{"formula": "BaCaZn4As4 (barium calcium zinc arsenide)", "sg": "Cmmm, #65", "xc": "HSE", "computed minimum direct band gap [eV]": 1.111}
{"formula": "Co1 Ge2 Ru1 Si2", "sg": "R-3m, #166", "xc": "r²SCAN+rVV10", "computed band gap [eV]": 0.0}
{"formula": "C6H4ClNO", "sg": "P21", "xc": "r²SCAN+D3(BJ)", "a-axis lattice constant [Å]": 7.208, "b lattice parameter [Å]": 3.736, "cell parameter along the c axis [Å]": 11.40, "volumetric mass density [g/cc]": 1.571, "average distance from each atom to its closest neighbor [Å]": 1.200, "cell angle beta (conventional cell) [deg]": 102.9}
{"formula": "Pt2 Se5 Ta2 Te3", "sg": "P3m1, #156", "xc": "optB88-vdW", "computed band gap [eV]": 0.0}
{"formula": "AlB2-type chromium diboride", "experimental value": "band gap = 0 eV (a metal, no gap)", "xc": "HSE", "computed band gap [eV]": 0.0}
{"formula": "NiTi intermetallic", "sg": "P31m, #157", "case": "+2% uniaxial strain along [0001], other dimensions held", "xc": "r²SCAN", "spin polarization ratio near the Fermi energy [%]": 21.97, "maximum site-projected spin moment [μ_B]": 0.345}
{"formula": "MnAu4Cd3 intermetallic", "sg": "I4/mmm, #139", "case": "on the lattice of MnAu4Zn3", "xc": "GGA-PBEsol", "average distance from each atom to its closest neighbor [Å]": 2.695, "mean first-shell distance ⟨R⟩ for the Cd site [Å]": 2.861}
{"formula": "C10H10Br2N2", "sg": "P-1, #2", "case": "at 1 GPa", "xc": "r²SCAN+D3(BJ)", "volume [Å³/atom]": 11}
{"formula": "NbRe2S3Se3", "sg": "P3m1", "xc": "HSE06+D3(BJ)", "remark": "doubtful: it includes the strain energy of another functional's geometry", "enthalpy of formation [eV per atom]": -0.5}
{"formula": "Li2PbSnS2Se2", "sg": "P2", "case": "+1.5% biaxial strain in the (001) plane", "xc": "HSE", "computed minimum direct band gap [eV]": 2.862, "strain energy [meV/atom]": 1.233, "mean in-plane normal stress in the tension-positive convention [GPa]": 0.805}
{"formula": "Ge2 Se1 Te1", "case": "2D form, -1.5% biaxial strain in its plane", "xc": "DFT-LDA", "strain energy [meV/atom]": 4.371, "avg. in-plane σ2D (tension > 0) [N/m]": -1.125}
{"formula": "C8 Si5 Ta3", "sg": "P3m1, #156", "xc": "GGA-PBEsol", "DOS within ~0.4 eV of EF [states/eV per atom]": 0.313}